DFT results

crystal & space group & system & theory & remark & lowest thermodynamically stable charge state [e] \\
\hline
zinc-blende ZnS & F-43m, cubic & Fe_i defect & DD-RSH-CAM & a lower state may be missing; a further charge may be stable; this method missed its lab check & 0.00 \\
indium gallium zinc oxide & R3m, rhombohedral & Au_i defect & HSE06 & a further charge may be stable; a lower state may be missing; this method missed its lab check & 0.00 \\
beta-Ga2O3 & C2/m & interstitial Au & r2SCAN with HSE06 band edges & a lower state may be missing; a charge may not be stable; a further charge may be stable & -1 \\
stibnite Sb2S3 & Pnma & interstitial F & r2SCAN+rVV10 with HSE06 band edges & a lower state may be missing & -1 \\
HZO & P-1, triclinic & Co_Zr defect, an ordered alloy & r2SCAN with HSE06 band edges & a charge may not be stable; the carriers may be the host's own; this method missed its lab check & -3 \\
rhombohedral lithium niobate & R3c, rhombohedral & Pt_i defect & DD-RSH-CAM & a lower state may be missing; a further charge may be stable; this method missed its lab check & -2 \\
rhombohedral molybdenum disulfide & - & Cu_Mo defect & DD-RSH-CAM & this method missed its lab check & -2 \\
CuAu-ordered GaAlAs2 & P-4m2, tetragonal & Co_i defect, an ordered alloy & r2SCAN with HSE06 band edges & a lower state may be missing; a charge may not be stable; a further charge may be stable & -1 \\
galena (lead sulfide) & - & C_i defect & r2SCAN+rVV10 with HSE06 band edges & a lower state may be missing; a further charge may be stable; this method missed its lab check & -1 \\
Ga3AlP4 & P-43m & Re on Ga's site, an ordered alloy & HSE06 & - & -1 \\
Zn4SeS3 & P-43m, cubic & Mo_i defect, an ordered alloy & DD-RSH-CAM & a lower state may be missing; a charge may not be stable; this method missed its lab check & -1 \\
sphalerite-type cadmium telluride & - & Ir_Cd defect & r2SCAN+rVV10 with HSE06 band edges & - & -1 \\
Al4Sb3As & P-43m & Ba on Al's site, an ordered alloy & DD-RSH-CAM & this method missed its lab check & -1 \\
wurtzite beryllium oxide & - & Ag_i defect & r2SCAN with HSE06 band edges & a lower state may be missing; the guest may have taken a host atom's site; the carriers may be the host's own; a further charge may be stable & -1 \\
InAlP2 & P-4m2, tetragonal & Ru_In defect & HSE06 & a charge may not be stable & -2 \\
ferroelectric lithium tantalate & R3c, rhombohedral & Pd_Ta defect & DD-RSH-CAM & a further charge may be stable & -5 \\